Simulation summary

We ran DFT (r2SCAN) on Tl₂Cu₂TeO₆ (C2/m, no. 12) and found that its electron density of states mass is 12 m_e, its effective density of conduction states at 300 K is 1.1e+21 per cm³, its distance to the next conduction band of its spin is 0.09 eV, its hole mass is 1.4 m_e, its hole density of states mass is 2.2 m_e and its effective density of valence states at 300 K is 8.2e+19 per cm³. We ran r²SCAN+rVV10 on C₈H₇BrO₃ (C2/c, no. 15) and found that its electron mass (at 23° from the normal to the ab plane) is 4.6 m_e, its electron mass (along b) is 23 m_e and its electron mass (along [10−1]) is 44 m_e. We ran r²SCAN+rVV10 on La₈SiBi₅ (I-4, no. 82) and found that its elastic constant (C16) is 1.2 GPa. We ran r²SCAN + SOC on CaHfIrO₆ (P-31c, no. 163) and found that its magnetic anisotropy constant is 10.4 MJ/m³ and its magnetic anisotropy energy is 7.8 meV per magnetic atom.